First-principles data

1. polar orthorhombic HfO2 (space group Pca2_1) with 6.25% of the cations replaced by Sr and 12.5% by Ta, at zero stress, single quasirandom Hf26Ta4Sr2O64 supercell without domain walls, tensor axes: 1 long axis, 3 along P (P = 0 in fluorite): HSE (remark: not checked against measurements) elastic stiffness C44 87 GPa, elastic stiffness C55 68 GPa, elastic stiffness C66 112 GPa
2. amorphous oxide of Ga and Zn in the atomic ratio 5:1, O atom (bonded to 2 Ga and 1 Zn; 3.27 Å from the defect) at an O vacancy (charge +2; the missing O was bonded to 3 Ga; nearest metals Ga at 2.2 Å, Ga at 2.4 Å, Ga at 2.5 Å, Ga at 2.5 Å and Ga at 2.8 Å): LAK on r2SCAN geometries (remark: such values missed their lab check; a learned potential made the glass; includes a lasting rearrangement of the glass) nuclear quadrupole coupling constant C_Q of ¹⁷O 5.40 MHz
3. monoclinic (P21/c) HfO2 with Sr on 6.25% of the cation sites and Mo on 6.25% of the cation sites, stress-free, one quasi-random Hf28Sr2Mo2O64 cell: r²SCAN (remark: not checked against measurements) minimum pseudocubic lattice parameter 5.142 Å, intermediate axis length of the pseudocubic unit cell 5.203 Å, pseudocubic long-axis length 5.327 Å
4. hydroxylated monoclinic HfO2(001), with 7.6 bridging OH per nm², loss peak (mostly the O-H stretch of OH bonded to two Hf) in the infrared difference spectrum (after less before, reacting groups only, field normal to the surface, 20 cm-1 line width) of the step O-H* + O-HfCl3* → (O)2HfCl2* + HCl (earlier: HfCl4 binds at O-H and loses Cl as HCl; one surface proton had also moved), 1.1 nm² cell: r2SCAN+rVV10 (remark: such values missed their lab check in r2SCAN+rVV10; the product may have lower forms) ν̃_harm 3823 cm^-1
5. rhombohedral perovskite lanthanum aluminium oxide, N–F defect pair (N_{O}–F_{O}), defect charge of 0: r²SCAN (remark: such values missed their lab check) initial-state shift in O 1s core-electron binding energy (ΔCEBE) from its perfect-crystal value, for a single atom 4.9 Å from the defect center 0.18 eV
6. SiC in F-43m, V on Si's site at the Si core of the 30° Shockley partial, Burgers vector 1/6⟨112⟩, line along ⟨110⟩, glide plane (111), core structure: glide set, with its core atoms paired along the line, one defect per 12.3 Å of line: r²SCAN nearest-neighbour distance of V in the bulk, charge state +1 1.92 Å, Löwdin charge of V in the bulk, charge state +1 1.18 e
7. parallel bilayer of CdI2-type ZnBr2 on GaSe midway between AbbA BcA and AbbA CaB stacking, stacking written from the bottom layer up, anion sites capitalized, lattice mismatch fully accommodated by strain: optB86b-vdW (remark: not checked against measurements) potential step (top vacuum minus bottom vacuum) 69.2 mV
8. wurtzite gallium mononitride, substitutional Cd on the Ga site (Cd_{Ga}), charge 0, spin 1/2, about Cs symmetry, nucleus: Ga with 4 N at 1.94 to 1.95 Å, 3.52 Å from the atom with the most spin: DD-PBE0 on HSE06 geometries (remark: the isotropic part lacks core polarization) gallium-69 contact hyperfine constant -15.7 MHz, axial hyperfine coupling constant b of ⁶⁹Ga (with A∥ = a + 2b) 0.41 MHz
9. amorphous oxide of In and Zn in the atomic ratio 5:1, In atom (bonded to 6 O; 2.78 Å from the defect) at interstitial H (charge +1; as a hydroxyl; nearest metals In at 2.5 Å, In at 2.6 Å, In at 2.7 Å, In at 2.8 Å and In at 3.2 Å): r²SCAN (remark: such values missed their lab check, which had only other elements; a learned potential made the glass) C_Q(¹¹⁵In) 133 MHz, electric field gradient asymmetry parameter 0.12
10. reaction Al(dmap)I2* → AlI2* + dmap* on Al/Cu-terminated θ-CuAl2(101), dmap: 1-dimethylamino-2-propoxide: harmonic transition-state theory on RPBE//rev-vdW-DF2 (remark: an earlier saddle may be higher; the reactant is unbound in this method, so this means little) log10 of the rate constant of the forward reaction in s⁻¹ at 200 °C 6.2, log10 of the rate constant of the forward reaction in s⁻¹ at 300 °C 7.5, log10 of the rate constant of the forward reaction in s⁻¹ at 400 °C 8.4
11. hydroxylated cubic bixbyite In2O3(111) (3.4 bridging OH/nm²), C atom (in C2H6Ga; bonded to 3 H and Ga; C-Ga 1.97 Å) of the adsorbed product of the step O-H* + GaMe3 → O-GaMe2* + CH4, 0.56 nm⁻² coverage: r2SCAN ΔSCF on r2SCAN+rVV10 geometries (remark: not checked against measurements; the product may have lower forms) C 1s core-level shift relative to C bonded to 3 H and Ga in gas-phase GaMe3 -1.33 eV, ground-state (initial-state) contribution to the C 1s CLS relative to C bonded to 3 H and Ga in gas-phase GaMe3 -0.28 eV, screening contribution to the C 1s CLS relative to gas-phase trimethylgallium (C bonded to 3 H and Ga) -1.05 eV
12. defective CaTiO3 in the perovskite structure with 1 O vacancy and 2 Ti-site Er per 8 f.u., minimum-energy configuration among those sampled, fully optimized, P1 symmetry, a ≤ b ≤ c in pseudocubic notation, monodomain, clamped-cell response at 0 K: r2SCAN+rVV10 with PBEsol's Born charges and ε∞ (remark: this method missed its lab check; the cell is polar, so this may be a frozen ferroelectric's response; r2SCAN+rVV10 overestimates undoped CaTiO3's permittivity) average static permittivity ⟨εs⟩ 33.8, static relative permittivity along the a axis 46.7, static dielectric tensor component εbb 32.0, c-axis static dielectric constant 22.7